First-principles data

Pd (Fm-3m, No. 225), Cl_{i} defect, most stable site, Cl next to 6 Pd by DFT (r2SCAN) (remark: run without spin, though r2SCAN would give the crystal moments) => d_min(Cl-Pd) 2.22 Å, separation of the chlorine atom from the closest ideal Cl-neighboring palladium lattice site 1.96 Å